DFT results

Compound & Method & Remark & Bader electrons gained by the electrode per unit interface area [per nm²] \\
\hline
stack of amorphous Al₂O₃ between Mo(110) electrodes with 6.2 extra O atoms/nm² & DFT-HSE06 & one small model of the interface & -7.73 \\
stack of monoclinic HfO2(010) between Mo(110) electrodes with 5.6 more O per nm² & DFT-r2SCAN & one small model of the interface & -7.19 \\
TaN(001)/a-Al₂O₃/TaN(001) MIM stack with an additional O areal density of 4.8 nm⁻² & DFT-PBEsol & one small model of the interface & -5.06 \\
stack of orthorhombic Hf0.5Zr0.5O2 between W(001) electrodes with 6.0 more O per nm² & DFT-HSE06 & one small model of the interface & -7.52 \\
TiN(001)/a-ZrO₂/TiN(001) MIM stack with an additional O areal density of 5.2 nm⁻² & DFT-HSE06 & one small model of the interface & -5.67 \\
stack of amorphous SiO₂ between Mo(110) electrodes with 1.8 extra O atoms/nm² & DFT-PBEsol & one small model of the interface & -4.26 \\
stack of monoclinic HfO2(010) between Pt(111) electrodes & DFT-r2SCAN & one small model of the interface & 0.63 \\
a stack of monoclinic HfO2(010) between W(110) electrodes with 5.6 more O per nm² & LAK & one small model of the interface & -7.48 \\
stack of monoclinic HfO2(001) between TaN(001) electrodes & DFT-r2SCAN & one small model of the interface & -1.45 \\
a-ZrO₂ sandwiched between two Pt(111) electrodes & DFT-HSE06 & one small model of the interface; run without spin & 0.71 \\
stack of monoclinic HfO2(010) between TiN(001) electrodes & DFT-PBEsol & one small model of the interface & -0.98 \\
a-SiO₂ sandwiched between two Pt(111) electrodes & DFT-HSE06 & one small model of the interface; run without spin & 0.06 \\
TiN(001)/a-Al₂O₃/TiN(001) sandwich structure & DFT-HSE06 & one small model of the interface & 0.38 \\
TaN(001)/a-SiO₂/TaN(001) MIM stack with an additional O areal density of 4.0 nm⁻² & DFT-PBEsol & one small model of the interface & -4.63 \\